{"formula": "reaction RuCp2* + H* → Ru(Cp)* + CpH* on Ru(10-11)", "xc": "r²SCAN+rVV10//rev-vdW-DF2", "remark": "this method puts whole depositions too far uphill", "surface reaction energy ΔE, each adsorbate in its own cell [eV]": -2.52}
{"formula": "clean Mo(110)", "case": "reaction HfCl4 → HfCl4* (between the inhibitors) at a full inhibitor layer of trimethoxy(propyl)silane (bound by Si(nPr)(OMe)3 → SiC5H13O2* + CH2O* + ½ H2; 2.0 per nm²), 1.54 nm² of surface per supercell", "xc": "optB88-vdW//r²SCAN+rVV10", "remark": "not checked against measurements; the inhibitors move aside, over an unknown barrier", "energy of the adsorbed products relative to the separated reactants [eV]": -1.78}